formula	symmetry	functional	V/N [Å3/atom]
Zr$_{4}$B$_{6}$Se	P-6m2	r2SCAN	11.8
CrMoSe$_{4}$	Pm	r2SCAN+rVV10	20.3
CaBe$_{2}$Zn$_{9}$	I4$_{1}$/amd	r2SCAN	14.3
Cu$_{2}$TiTe$_{4}$	I-42m	r2SCAN+rVV10	28.1
Mg$_{19}$BeSe$_{20}$	P3m1	r2SCAN+rVV10	20.2
Mg$_{2}$GeTe$_{4}$	I-42m	r2SCAN	35.3
Nb$_{2}$AsSe$_{2}$	P6$_{3}$/mmc	r2SCAN	20.5
TiWO5	I4	r2SCAN+U	13.0